1. amorphous Si3N4 with 4.3 NH2 and 4.3 NH per nm², band of the N-H stretch of hydrogen-bonded NH bonded to two Si (2 modes per cell), 1.2 nm² cell: PBEsol (remark: such values missed their lab check in r2SCAN+rVV10; one small patch, and a learned potential made the glass) harmonic wavenumber (intensity-weighted mean) 3263 cm-1
2. oxygen-vacancy–hydrogen complex near the interface of an amorphous Al2O3 film on amorphous In3GaZn2O8, z = 0.4 Å into amorphous In3GaZn2O8, with z = 0 at interface 1: TASK (remark: one site in one model; shallow levels aren't counted; the passivant doesn't stay bonded at the defect; its depth differs with its charge) stable charge with the Fermi level at the VBM of amorphous In3GaZn2O8 3 e, stable charge with the Fermi level at the CBM of amorphous In3GaZn2O8 1 e
3. AlN (wurtzite), Zr content 6.25% of cation sites, compensating cation vacancies 2.08% of cation sites, (0001) film, equibiaxial strain +3%, one SQS realization (Al44Zr3N48), single polarization domain: r2SCAN (remark: the same calculation in r2SCAN+rVV10 missed its lab check) piezoelectric constant d33,f of a clamped film (along its normal) 11.32 pm/V
4. thermal ALD of iridium on the Ir(211) surface from sequential doses of (methylcyclopentadienyl)(1,3-cyclohexadiene)iridium(I) and HCOOH, doses: 10 Pa for 2 s then 100 Pa for 10 s, with 5 s purges, chd: 1,3-cyclohexadiene: a mean-field microkinetic model on RPBE//rev-vdW-DF2 (worse than guessing on published processes) (remark: this model missed its lab check; every site acts as a step edge in the model; the precursor already loosens a ligand as it lands; the model has no sink for the precursor's carbon, so any that stays limits growth; self-limited growth, with solid C favoured; the cycles swing, perhaps falsely, and their mean is taken) net Ir growth per cycle (300 °C) 1.2 atoms/nm²